α-alumina (space group R-3c, rhombohedral), complex formed by a Ca dopant on an Al site and a Zr dopant on an Al site, charge -1, spin 1/2, about C3 symmetry, nucleus: O with 3 Al at 1.82 to 1.97 Å and 1 Zr at 2.08 Å, 2.08 Å from the atom with the most spin, mean of 3 alike by DD-PBE0 on HSE06 geometries → isotropic ¹⁷O hyperfine coupling a 0.56 MHz, axial ¹⁷O hyperfine coupling b (A∥ = a + 2b) -2.91 MHz, net spin on the atom (in its Voronoi cell) 0.037 electrons
monoclinic zirconia, Ag dopant on a Zr site, charge +2, spin 1/2, about C1 symmetry, nucleus: O with 1 Ag at 2.02 Å and 2 Zr at 2.18 to 2.26 Å, 2.63 Å from the atom with the most spin by r²SCAN on HSE06 geometries (remark: a lower, rearranged state exists; in a test radical the isotropic part was over 25% off the all-electron value) → isotropic ¹⁷O hyperfine coupling a -10.3 MHz, axial ¹⁷O hyperfine coupling b (A∥ = a + 2b) -9.97 MHz
ordered Hf0.5Zr0.5O2 (space group Pc, monoclinic), complex formed by an Al dopant on a Zr site and a W dopant on a Hf site, polar orthorhombic phase, Hf and Zr in alternate (001) planes, charge +2, spin 1/2, about C1 symmetry, nucleus: O with 1 Al at 1.93 Å, 1 Hf at 2.28 Å and 1 Zr at 2.53 Å, with the most spin by DD-PBE0 on HSE06 geometries → isotropic ¹⁷O hyperfine coupling a -44.3 MHz, axial ¹⁷O hyperfine coupling b (A∥ = a + 2b) -114 MHz, quadrupole coupling eQVzz/h of ¹⁷O -12.1 MHz, net spin on the atom (in its Voronoi cell) 0.745 electrons
HfO2 (hafnium oxide) (space group Pca2_1, orthorhombic), complex formed by a N dopant on an O site and a Si dopant on a Hf site, charge 0, spin 1/2, on the O site with 3 Hf at a mean 2.10 Å, about C1 symmetry, nucleus: O with 1 Si at 1.73 Å and 2 Hf at 2.19 to 2.46 Å, 2.4 Å from the atom with the most spin by hybrid DFT (HSE06) (remark: this charge is never the stable one; the electron may be partly the host's own) → isotropic ¹⁷O hyperfine coupling a -30.3 MHz, axial ¹⁷O hyperfine coupling b (A∥ = a + 2b) -12.3 MHz, quadrupole coupling eQVzz/h of ¹⁷O -4.10 MHz, field-gradient asymmetry η 0.72, net spin on the atom (in its Voronoi cell) 0.069 electrons, net s spin on the atom (in its PAW sphere) 0.004 electrons
hafnon (hafnium silicate), complex formed by a Si-on-Hf antisite and the O vacancy, charge -1, spin 1/2, about C1 symmetry, nucleus: O with 2 Si at 1.65 to 1.75 Å and 1 Hf at 2.35 Å, 1.75 Å from the atom with the most spin by hybrid DFT (HSE06) → isotropic ¹⁷O hyperfine coupling a -76.5 MHz, axial ¹⁷O hyperfine coupling b (A∥ = a + 2b) -7.92 MHz, quadrupole coupling eQVzz/h of ¹⁷O -5.04 MHz, field-gradient asymmetry η 0.67, net spin on the atom (in its Voronoi cell) 0.051 electrons, net s spin on the atom (in its PAW sphere) 0.008 electrons
rutile germanium dioxide (space group P4_2/mnm, tetragonal), Pd dopant on a Ge site, charge -1, spin 1/2, about C2h symmetry, nucleus: O with 2 Ge at 1.84 to 1.87 Å and 1 Pd at 1.97 Å, 1.97 Å from the atom with the most spin, mean of 2 alike by DD-PBE0 on HSE06 geometries → isotropic ¹⁷O hyperfine coupling a -16.3 MHz, axial ¹⁷O hyperfine coupling b (A∥ = a + 2b) -2.47 MHz, quadrupole coupling eQVzz/h of ¹⁷O 9.04 MHz, net spin on the atom (in its Voronoi cell) 0.009 electrons
beta-gallium oxide, complex formed by a Cl dopant on an O site and a N dopant on an O site, charge +1, spin 1/2, on the O site with 3 Ga at a mean 1.91 Å and the O site with 3 Ga at a mean 1.87 Å, about C1 symmetry, nucleus: O with 3 Ga at 1.84 to 1.97 Å, 2.67 Å from the atom with the most spin by PBEsol on HSE06 geometries → isotropic ¹⁷O hyperfine coupling a -19.4 MHz, axial ¹⁷O hyperfine coupling b (A∥ = a + 2b) -14.5 MHz, quadrupole coupling eQVzz/h of ¹⁷O 4.75 MHz, net spin on the atom (in its Voronoi cell) 0.088 electrons
rock-salt magnesium oxide, complex formed by a F dopant on an O site and a Ga dopant on a Mg site, charge +1, spin 1/2, about C4v symmetry, nucleus: O with 6 Mg at 2.07 to 2.11 Å, 4.66 Å from the atom with the most spin, mean of 4 alike by DD-PBE0 on HSE06 geometries (remark: this charge is never the stable one) → isotropic ¹⁷O hyperfine coupling a -3.47 MHz, axial ¹⁷O hyperfine coupling b (A∥ = a + 2b) -0.34 MHz, quadrupole coupling eQVzz/h of ¹⁷O 0.13 MHz, net spin on the atom (in its Voronoi cell) 0.002 electrons
α-quartz silica (space group P3_221, trigonal), complex formed by a Hf dopant on a Si site and an O interstitial, charge +2, spin 1, about C1 symmetry, nucleus: O with 2 Si at 1.62 Å, 2.78 Å from the atom with the most spin by PBEsol on HSE06 geometries → isotropic ¹⁷O hyperfine coupling a -4.11 MHz, axial ¹⁷O hyperfine coupling b (A∥ = a + 2b) -2.42 MHz, quadrupole coupling eQVzz/h of ¹⁷O -4.89 MHz, net spin on the atom (in its Voronoi cell) 0.027 electrons